DFT results

When the first transition state in the aqueous cleavage of the Ge-O bond of Ge(SiH3)3-OH (a cluster model of SiGe) by HF2⁻ (3 further explicit waters, etchant at 1 mol/L, associative path; at this point: Ge-F forms and 2 H transfers) is calculated with B3LYP-D4/C-PCM, the Ge-O distance (bond to the leaving group) is 2.068 Å, the magnitude of the imaginary frequency is 800 cm-1, the Ge-F distance (forming bond) is 2.183 Å and the angle between the forming bond and the bond to the leaving group is 177 degrees.
We ran B3LYP-D4/C-PCM on the third transition state in the aqueous cleavage of the Ge-O bond of Ge(OH)F2-OSiH3 (a cluster model of SiGe's oxide) by H3PO4 (3 further explicit waters, etchant at 1 mol/L, associative path; at this point: H transfer) and found that its Ge-O distance (bond to the leaving group) is 1.938 Å and its magnitude of the imaginary frequency is 357 cm-1.
We ran B3LYP-D4/C-PCM on the fourth transition state in the aqueous cleavage of the Ge-O bond of Ge(OH)3-OSiH3 (a cluster model of SiGe's oxide) by water (4 further explicit waters, in pure water, associative path; at this point: Ge-O breaks) and found that its Ge-O distance (bond to the leaving group) is 2.418 Å and its magnitude of the imaginary frequency is 69 cm-1.
When the second transition state in the aqueous cleavage of the Ge-O bond of Ge(OH)3-OSiH3 (a cluster model of SiGe's oxide) by H3PO4 (no further explicit waters, etchant at 1 mol/L, associative path; at this point: Ge-O breaks) is calculated with B3LYP-D4/C-PCM, the Ge-O distance (bond to the leaving group) is 2.656 Å and the magnitude of the imaginary frequency is 47 cm-1.
When the third intermediate along the aqueous HF etching pathway of GeO2, modeled as Ge-O bond cleavage in the Ge(OH)3-OGe(OH)3 cluster (1 further explicit water, etchant at 1 mol/L, associative path; at this point: adduct) is calculated with B3LYP-D4/C-PCM, the Ge-O distance (bond to the leaving group) is 2.027 Å, the Ge-F distance (new bond) is 1.832 Å and the angle between the new bond and the bond to the leaving group is 179 degrees.
We ran B3LYP-D4/C-PCM on water-solvated Ge(SiH3)3-OH (prior to attack on the bond marked by the dash) and found that its Ge-O distance (bond to the leaving group) is 1.852 Å.
We ran B3LYP-D4/C-PCM on the intermediate in the aqueous cleavage of the Ge-O bond of GeH(GeH3)2-OH (a cluster model of germanium) by water (3 further explicit waters, in pure water, associative path; at this point: adduct) and found that its Ge-O distance (bond to the leaving group) is 2.198 Å.
When the first transition state in the aqueous cleavage of the Ge-O bond of Ge(OH)F2-OSiH3 (a cluster model of SiGe's oxide) by F⁻ (3 further explicit waters, etchant at 1 mol/L, associative path; at this point: Ge-O forms) is calculated with B3LYP-D4/C-PCM, the Ge-O distance (bond to the leaving group) is 1.736 Å, the magnitude of the imaginary frequency is 32 cm-1, the Ge-O distance (forming bond) is 3.485 Å and the angle between the forming bond and the bond to the leaving group is 69 degrees.